{"compound": "CsNa2InCl6", "space_group": "#146", "method": "PET-OMAD-S (machine-learned potential)", "elastic stiffness constant C44 [GPa]": 7.19, "ν_VRH": 0.298, "longitudinal wave speed cL in a polycrystal [km/s]": 2.937, "polycrystalline transverse sound velocity [km/s]": 1.576, "elastic-constant Debye temperature TD [K]": 171.6}
{"compound": "VNi2Ag", "space_group": "#123", "method": "PET-OMat-S (machine-learned potential)", "elastic stiffness constant C44 [GPa]": 72.70, "ν_VRH": 0.356, "longitudinal wave speed cL in a polycrystal [km/s]": 4.903, "polycrystalline transverse sound velocity [km/s]": 2.318, "elastic-constant Debye temperature TD [K]": 329.5}
{"compound": "chalcopyrite zinc silicon nitride", "method": "PET-MAD-S 1.6 (machine-learned potential)", "elastic stiffness constant C44 [GPa]": 176.7, "ν_VRH": 0.253, "longitudinal wave speed cL in a polycrystal [km/s]": 8.622, "polycrystalline transverse sound velocity [km/s]": 4.960, "elastic-constant Debye temperature TD [K]": 755.4}
{"compound": "SrCaAuSb", "space_group": "#216", "method": "r²SCAN", "elastic stiffness constant C44 [GPa]": 15.70, "ν_VRH": 0.283, "longitudinal wave speed cL in a polycrystal [km/s]": 3.395, "polycrystalline transverse sound velocity [km/s]": 1.869, "elastic-constant Debye temperature TD [K]": 202.9}
{"compound": "BaAg4As2", "space_group": "R-3m", "method": "PET-OMat-S (machine-learned potential)", "elastic stiffness constant C44 [GPa]": 11.19, "ν_VRH": 0.395, "longitudinal wave speed cL in a polycrystal [km/s]": 3.170, "polycrystalline transverse sound velocity [km/s]": 1.321, "elastic-constant Debye temperature TD [K]": 157.4}
{"compound": "ScRuCoIn", "space_group": "#216", "method": "PBEsol", "elastic stiffness constant C44 [GPa]": 77.19, "ν_VRH": 0.320, "longitudinal wave speed cL in a polycrystal [km/s]": 5.343, "polycrystalline transverse sound velocity [km/s]": 2.750, "elastic-constant Debye temperature TD [K]": 369.2}
{"compound": "PtAl5", "space_group": "#164", "method": "PET-OMat-S (machine-learned potential)", "elastic stiffness constant C44 [GPa]": 29.11, "ν_VRH": 0.397, "longitudinal wave speed cL in a polycrystal [km/s]": 4.572, "polycrystalline transverse sound velocity [km/s]": 1.890, "elastic-constant Debye temperature TD [K]": 252.0}
{"compound": "YMo2Al4", "space_group": "I4/mmm", "method": "MACE-MPA-0 (machine-learned potential)", "elastic stiffness constant C44 [GPa]": 53.94, "ν_VRH": 0.274, "longitudinal wave speed cL in a polycrystal [km/s]": 6.472, "polycrystalline transverse sound velocity [km/s]": 3.612, "elastic-constant Debye temperature TD [K]": 460.4}
{"compound": "Lu2SiSe", "space_group": "#166", "method": "PET-OMAD-S (machine-learned potential)", "elastic stiffness constant C44 [GPa]": 55.23, "ν_VRH": 0.358, "longitudinal wave speed cL in a polycrystal [km/s]": 3.103, "polycrystalline transverse sound velocity [km/s]": 1.458, "elastic-constant Debye temperature TD [K]": 173.7}
{"compound": "LiVTe2", "space_group": "#194", "method": "PET-OMat-S (machine-learned potential)", "elastic stiffness constant C44 [GPa]": 27.98, "ν_VRH": 0.239, "longitudinal wave speed cL in a polycrystal [km/s]": 3.540, "polycrystalline transverse sound velocity [km/s]": 2.073, "elastic-constant Debye temperature TD [K]": 245.5}
{"compound": "Ag3Si2", "space_group": "#166", "method": "SevenNet-l3i5 (machine-learned potential)", "elastic stiffness constant C44 [GPa]": 9.20, "ν_VRH": 0.433, "longitudinal wave speed cL in a polycrystal [km/s]": 3.670, "polycrystalline transverse sound velocity [km/s]": 1.260, "elastic-constant Debye temperature TD [K]": 166.0}
{"compound": "CdHg2ZnTe4", "space_group": "#115", "method": "Stillinger-Weber (force field)", "elastic stiffness constant C44 [GPa]": 18.82, "ν_VRH": 0.334, "longitudinal wave speed cL in a polycrystal [km/s]": 3.100, "polycrystalline transverse sound velocity [km/s]": 1.548, "elastic-constant Debye temperature TD [K]": 162.3}
{"compound": "CsF3", "space_group": "R-3m", "method": "PET-MAD-S 1.6 (machine-learned potential)", "elastic stiffness constant C44 [GPa]": 4.87, "ν_VRH": 0.294, "longitudinal wave speed cL in a polycrystal [km/s]": 2.781, "polycrystalline transverse sound velocity [km/s]": 1.502, "elastic-constant Debye temperature TD [K]": 186.2}
{"compound": "BaSr2SnO", "space_group": "#123", "method": "MACE-MPA-0 (machine-learned potential)", "elastic stiffness constant C44 [GPa]": 30.02, "ν_VRH": 0.215, "longitudinal wave speed cL in a polycrystal [km/s]": 4.137, "polycrystalline transverse sound velocity [km/s]": 2.494, "elastic-constant Debye temperature TD [K]": 265.3}
{"compound": "Cd2La3In", "space_group": "#123", "method": "SevenNet-0 (machine-learned potential)", "elastic stiffness constant C44 [GPa]": 13.36, "ν_VRH": 0.426}
{"compound": "Ca2AsCl", "space_group": "#123", "method": "PBEsol", "elastic stiffness constant C44 [GPa]": 22.70, "ν_VRH": 0.225, "longitudinal wave speed cL in a polycrystal [km/s]": 5.157, "polycrystalline transverse sound velocity [km/s]": 3.071, "elastic-constant Debye temperature TD [K]": 347.1}
{"compound": "Hf3CO2", "space_group": "#139", "method": "SevenNet-l3i5 (machine-learned potential)", "elastic stiffness constant C44 [GPa]": 71.12, "ν_VRH": 0.354, "longitudinal wave speed cL in a polycrystal [km/s]": 5.475, "polycrystalline transverse sound velocity [km/s]": 2.601, "elastic-constant Debye temperature TD [K]": 373.3}
{"compound": "RbLi2Bi", "space_group": "#225", "method": "LDA", "elastic stiffness constant C44 [GPa]": 8.84, "ν_VRH": 0.268, "longitudinal wave speed cL in a polycrystal [km/s]": 2.896, "polycrystalline transverse sound velocity [km/s]": 1.631, "elastic-constant Debye temperature TD [K]": 184.8}
{"compound": "Ti2Au3Ag", "space_group": "P4mm", "method": "PET-OMat-S (machine-learned potential)", "elastic stiffness constant C44 [GPa]": 64.58, "ν_VRH": 0.386}
{"compound": "KHI2", "space_group": "#166", "method": "vdW-DF2", "remark": "doubtful: it relaxed to a cell whose proportions differ from the given one's by over 8%", "elastic stiffness constant C44 [GPa]": -2.00}
{"compound": "Zr2CO", "space_group": "P4/mmm", "method": "MACE-MPA-0 (machine-learned potential)", "elastic stiffness constant C44 [GPa]": 93.11, "ν_VRH": 0.301, "longitudinal wave speed cL in a polycrystal [km/s]": 7.644, "polycrystalline transverse sound velocity [km/s]": 4.075, "elastic-constant Debye temperature TD [K]": 582.9}
{"compound": "AlRhF6", "space_group": "#148", "method": "PET-MAD-S 1.6+D3(BJ) (machine-learned potential)", "elastic stiffness constant C44 [GPa]": 81.38, "ν_VRH": 0.158, "longitudinal wave speed cL in a polycrystal [km/s]": 5.162, "polycrystalline transverse sound velocity [km/s]": 3.290, "elastic-constant Debye temperature TD [K]": 485.6}
{"compound": "Ta2NiAl3", "space_group": "#166", "method": "PET-OMat-S (machine-learned potential)", "elastic stiffness constant C44 [GPa]": 114.8, "ν_VRH": 0.222, "longitudinal wave speed cL in a polycrystal [km/s]": 5.837, "polycrystalline transverse sound velocity [km/s]": 3.489, "elastic-constant Debye temperature TD [K]": 468.3}
{"compound": "SrMg5Bi4", "space_group": "#164", "method": "PBEsol", "elastic stiffness constant C44 [GPa]": 17.07, "ν_VRH": 0.297, "longitudinal wave speed cL in a polycrystal [km/s]": 3.245, "polycrystalline transverse sound velocity [km/s]": 1.742, "elastic-constant Debye temperature TD [K]": 187.6}
{"compound": "In2Ga3AsSb4", "space_group": "#160", "method": "PBEsol", "elastic stiffness constant C44 [GPa]": 23.60, "ν_VRH": 0.278, "empirically predicted hardness HV [GPa]": 3.907, "longitudinal wave speed cL in a polycrystal [km/s]": 3.877, "polycrystalline transverse sound velocity [km/s]": 2.149, "elastic-constant Debye temperature TD [K]": 230.2}
{"compound": "ScIn2AlN4", "space_group": "#160", "method": "PET-MAD-S 1.6+D3(BJ) (machine-learned potential)", "elastic stiffness constant C44 [GPa]": 119.1, "ν_VRH": 0.253, "longitudinal wave speed cL in a polycrystal [km/s]": 7.587, "polycrystalline transverse sound velocity [km/s]": 4.365, "elastic-constant Debye temperature TD [K]": 648.1}
{"compound": "Mg3InN3", "space_group": "#123", "method": "SevenNet-0 (machine-learned potential)", "elastic stiffness constant C44 [GPa]": 20.61, "ν_VRH": 0.338, "longitudinal wave speed cL in a polycrystal [km/s]": 6.424, "polycrystalline transverse sound velocity [km/s]": 3.176, "elastic-constant Debye temperature TD [K]": 453.7}
{"compound": "Ba2AuP", "space_group": "#225", "method": "PBEsol", "elastic stiffness constant C44 [GPa]": 22.20, "ν_VRH": 0.260, "longitudinal wave speed cL in a polycrystal [km/s]": 3.276, "polycrystalline transverse sound velocity [km/s]": 1.865, "elastic-constant Debye temperature TD [K]": 201.1}
{"compound": "LaPt2Mg2", "space_group": "P4/mmm", "method": "MACE-MPA-0 (machine-learned potential)", "elastic stiffness constant C44 [GPa]": 16.65, "ν_VRH": 0.387, "longitudinal wave speed cL in a polycrystal [km/s]": 3.397, "polycrystalline transverse sound velocity [km/s]": 1.457, "elastic-constant Debye temperature TD [K]": 176.2}
{"compound": "CdAlPSe", "space_group": "#160", "method": "PET-OMat-S (machine-learned potential)", "elastic stiffness constant C44 [GPa]": 25.78, "ν_VRH": 0.293, "longitudinal wave speed cL in a polycrystal [km/s]": 4.853, "polycrystalline transverse sound velocity [km/s]": 2.626, "elastic-constant Debye temperature TD [K]": 300.1}
{"compound": "Zr2MoC", "space_group": "P-6m2", "method": "SevenNet-0 (machine-learned potential)", "elastic stiffness constant C44 [GPa]": 14.40, "ν_VRH": 0.389, "longitudinal wave speed cL in a polycrystal [km/s]": 4.817, "polycrystalline transverse sound velocity [km/s]": 2.054, "elastic-constant Debye temperature TD [K]": 269.3}
{"compound": "MgCuIn", "space_group": "#216", "method": "PBEsol", "elastic stiffness constant C44 [GPa]": 24.56, "ν_VRH": 0.318, "longitudinal wave speed cL in a polycrystal [km/s]": 4.186, "polycrystalline transverse sound velocity [km/s]": 2.161, "elastic-constant Debye temperature TD [K]": 266.7}